Relaxed structures from a DFT study of Mo(PhEt)2 adsorbed on Mo(110) precovered with 9.1 H per nm²

They can include metastable forms and reference structures, such as a clean host or a free molecule. Learned potentials proposed many of the starting structures, and made any amorphous part.

A slab (C16H36Mo101), relaxed in rev-vdW-DF2 with the first 50 atoms held:
153
Lattice="13.6343 0 0 -4.5448 12.8545 0 0 0 30" pbc="T T F"
Mo 0 0 6
Mo 2.727 0 6
Mo 5.454 0 6
Mo 8.181 0 6
Mo 10.907 0 6
Mo -0.909 2.571 6
Mo 1.818 2.571 6
Mo 4.545 2.571 6
Mo 7.272 2.571 6
Mo 9.998 2.571 6
Mo -1.818 5.142 6
Mo 0.909 5.142 6
Mo 3.636 5.142 6
Mo 6.363 5.142 6
Mo 9.089 5.142 6
Mo -2.727 7.713 6
Mo 0 7.713 6
Mo 2.727 7.713 6
Mo 5.454 7.713 6
Mo 8.181 7.713 6
Mo -3.636 10.284 6
Mo -0.909 10.284 6
Mo 1.818 10.284 6
Mo 4.545 10.284 6
Mo 7.272 10.284 6
Mo 0.909 1.286 8.226
Mo 3.636 1.286 8.226
Mo 6.363 1.286 8.226
Mo 9.089 1.286 8.226
Mo 11.816 1.286 8.226
Mo 0 3.856 8.226
Mo 2.727 3.856 8.226
Mo 5.454 3.856 8.226
Mo 8.181 3.856 8.226
Mo 10.907 3.856 8.226
Mo -0.909 6.427 8.226
Mo 1.818 6.427 8.226
Mo 4.545 6.427 8.226
Mo 7.272 6.427 8.226
Mo 9.999 6.427 8.226
Mo -1.818 8.998 8.226
Mo 0.909 8.998 8.226
Mo 3.636 8.998 8.226
Mo 6.363 8.998 8.226
Mo 9.089 8.998 8.226
Mo -2.727 11.569 8.226
Mo 0 11.569 8.226
Mo 2.727 11.569 8.226
Mo 5.454 11.569 8.226
Mo 8.181 11.569 8.226
Mo 9.99 2.564 10.439
Mo 12.708 2.57 10.448
Mo 6.348 5.155 10.437
Mo 2.738 7.722 10.44
Mo 8.178 7.725 10.447
Mo 10.899 7.712 10.445
Mo -1.828 12.852 10.448
Mo -0.001 0.004 10.46
Mo 5.446 0.003 10.452
Mo 10.913 -0.001 10.457
Mo 1.797 2.585 10.453
Mo 4.52 2.589 10.45
Mo 7.27 2.573 10.453
Mo -1.81 5.142 10.452
Mo 0.91 5.141 10.459
Mo 3.614 5.161 10.468
Mo 9.086 5.154 10.456
Mo 0.02 7.705 10.453
Mo 5.456 7.712 10.458
Mo -3.637 10.285 10.459
Mo -0.916 10.278 10.453
Mo 1.816 10.281 10.453
Mo 4.548 10.281 10.456
Mo 7.275 10.278 10.456
Mo 3.629 12.852 10.457
Mo 0.843 1.287 12.589
Mo 3.59 1.315 12.605
Mo 11.764 1.305 12.622
Mo 10.845 3.84 12.609
Mo 0.034 3.851 12.636
Mo 5.409 3.894 12.603
Mo 8.134 3.868 12.609
Mo 7.265 6.447 12.629
Mo 9.993 6.419 12.605
Mo -0.938 6.48 12.597
Mo 4.524 6.451 12.582
Mo -1.8 9.001 12.62
Mo 0.926 9.019 12.601
Mo 3.641 9.02 12.607
Mo 6.351 9.017 12.618
Mo 9.086 9.001 12.649
Mo -0.024 11.593 12.645
Mo 6.323 1.304 12.657
Mo 9.046 1.324 12.652
Mo 2.73 3.829 12.712
Mo 1.78 6.433 12.694
Mo -2.751 11.598 12.656
Mo 2.698 11.593 12.65
Mo 5.423 11.593 12.657
Mo 8.15 11.607 12.668
H 5.029 2.231 13.731
H 6.853 4.792 13.719
H 11.223 5.464 13.71
H 8.707 7.327 13.734
H -3.094 9.904 13.718
H -0.357 9.899 13.722
H 2.365 9.892 13.734
H 5.09 9.913 13.739
H 7.811 9.916 13.732
H -1.296 12.52 13.736
H 4.146 12.495 13.742
H 7.774 2.207 13.757
H 10.543 2.221 13.779
H -4.009 12.508 13.771
H 1.428 12.485 13.757
H 6.873 12.493 13.762
C 0.311 5.671 14.532
C 1.254 3.364 14.816
H -0.555 6.333 14.794
H 4.609 6.421 14.777
C 0.072 4.232 14.861
H -0.938 3.826 14.991
C 1.618 6.249 14.992
H 1.135 2.301 15.062
C 2.584 3.951 15.079
C 2.749 5.384 15.28
H 1.652 7.294 15.311
H 3.373 3.274 15.41
H 5.359 4.236 15.735
C 4.067 5.995 15.674
H 3.859 6.893 16.28
H 12.374 2.004 16.392
C 5.045 5.068 16.384
Mo 1.119 4.778 16.693
H 5.954 5.619 16.661
H 10.718 1.816 16.992
H 11.251 4.207 17.111
C 11.737 2.104 17.285
H 4.597 4.646 17.297
C 11.746 3.531 17.831
H 12.086 1.375 18.03
H -1.244 6.172 17.964
C -0.533 4.114 18.163
C -0.381 5.538 18.172
H 0.542 2.222 18.269
C 0.615 3.307 18.345
C 0.884 6.138 18.497
H 0.974 7.225 18.537
C 1.9 3.911 18.59
H 2.776 3.274 18.72
H 11.129 3.575 18.748
C 2.003 5.322 18.76
H 2.973 5.778 18.969
